DFT results

orthorhombic Pb2ZrTiO6 (Amm2), [100] axis strained uniaxially by -2% | PBEsol (remark: doubtful) | hole mass (harmonic mean over directions) 0.553 m_e
GeBiSbS4 (R3m) | LDA | formation energy -0.3 eV per atom